VMo2O6 (P4_2/mnm, #136) / DFT-HSE06 / calculated direct gap Eg^dir: 0.80 eV / D_calc: 5.87 g/cm³
CuZn3InS5 (P1, #1) / r²SCAN+rVV10 / average volume per atom: 20.0 Å3/atom
Ba3CrS5 (11-22) (P6_3/mcm, #193) / DFT-r2SCAN / specific surface energy: 0.50 J/m^2
NbSb3O7 (P-1, #2) / r²SCAN+rVV10 / ΔHf: -1.85 eV atom⁻¹
Ba2TaO4 (I4/mmm) / DFT-r2SCAN / charge-current spin polarization Pj (majority spin positive): 0.00 % / minimum plasma frequency over all directions: 2.38 eV / highest Drude plasma frequency along any direction: 3.72 eV / ρ × λ: 22.8 10⁻¹⁶ Ω m² / resistivity–mean free path product along the most favorable axis: 19.3 10⁻¹⁶ Ω m² / product of bulk resistivity and mean free path along the least favourable axis: 35.1 10⁻¹⁶ Ω m²
CaAl2Ge2O8 (P-1, #2) / r²SCAN+rVV10 / bulk modulus: 83 GPa
Sr3CaO4 (101) (Imm2, #44) / DFT-r2SCAN / specific surface energy: 0.69 J/m^2
Ag3ZnIn (P2_13, #198) / DFT-r2SCAN / mean interband contribution to Im ε between 800 and 2500 nm: 72.6 / mean absorption cross section per unit volume of a small sphere in water at wavelengths from 700 to 1350 nm: 2.8 μm² per μm³ / mean absorption cross section per unit volume of a small sphere in water at wavelengths from 400 to 700 nm: 10.2 μm² per μm³
LiSrAs (Pnma) / DFT-r2SCAN / electronic part of the relative permittivity at the r²SCAN level: 7.62
CuMg2IrO6 (P21/c) / r²SCAN, with independent particles / optical constant k of the film at 248 nm: 0.60 / optical constant n of the film at a wavelength of 248 nm: 2.03
monoclinic Ni3Se4 / r²SCAN, from the Fermi surface / average plasma frequency ωp: 3.32 eV
SbTeI (C2/m) / G₀W₀@r²SCAN (with r²SCAN's spin-orbit coupling added) / calculated minimum direct band gap (G0W0+SOC): 1.61 eV / calculated offset of the smallest direct gap above the band gap in G0W0 with SOC: 0.32 eV
SrMg2Ga2N4 (Cm) / DFT-r2SCAN / bulk modulus: 129 GPa
K4Hf5O12 (P-3m1, #164) / DFT-r2SCAN / net magnetization: 0.00 Bohr magnetons per atom
Ga2SbSe4 (P4/nnc, #126) / perturbation theory (r²SCAN) / ε∞ used in AMSET: 8.4
ThRu2P2 (Pnma, #62) / DFT-r2SCAN / average volume per atom: 16.4 Å3/atom
LiCrTiO4 (Imma, #74) / r²SCAN+U / D_calc: 3.94 g/cm³ / decomposition energy (negative if stable): -5 meV per atom
Mn4RuGa5 (P4/mmm, #123) / r²SCAN+DMFT at 600 K with a fixed double counting / relative change in ρ at one-tenth of the assumed scattering rate: 12 % / DMFT power factor in the paramagnetic state at 600 K: 0.1 μW/(cm K²) / κe(600 K) from paramagnetic DMFT: 9.1 W m-1 K-1
Ti2TaAlC2 (P6_3/mmc, #194) / DFT-r2SCAN / D_calc: 7.01 g/cm³ / decomposition energy (negative if stable): -13 meV per atom / energy of cohesion: 6.86 eV atom⁻¹ / DOS(EF): 0.38 per eV per atom
CsDyO2 (P6_3/mmc, #194) / AMSET (on r²SCAN's bands) / electron drift mobility in the photodiode: 41.5 cm2/V·s / μh (photodiode): 5.1 cm2/V·s
BaZr4(AsO4)6 (R-3, #148) / DFT-r2SCAN / net magnetization: 0.00 Bohr magnetons per atom
Li2TiAs2 (P-3m1, #164) / r²SCAN+rVV10 / ωp,a: 2.21 eV / intraband plasma frequency for b-axis polarisation: 2.21 eV / intraband plasma frequency for c-axis polarisation: 1.90 eV / highest Drude plasma frequency along any direction: 2.21 eV
Fe3Co (P4/mmm, #123) / DFT-r2SCAN / bulk modulus: 198 GPa
Al2Te3 (Cc, #9) / a thermal average over PBEsol's bands (fitted to HSE06's, with spin-orbit coupling) / valence-band conductivity effective mass based on HSE06 bands: 0.682 m_0